Crystal & Case & Functional & Remark & Lattice thermal conductivity (LTC) at T = 200 K [W/m-K] & Lattice thermal conductivity (LTC) at T = 400 K [W/m-K] & Lattice thermal conductivity (LTC) at T = 600 K [W/m-K] \\
\hline
zinc-blende SiC & zirconium replacing carbon, zero net charge, vacancy-interstitial-type complex with zirconium off-center, concentration 1x10^20 cm^-3 & r2SCAN + T-matrix and Boltzmann transport & this method missed its lab check; may not be converged in the phonon mesh & 181 & 121 & 93.6 \\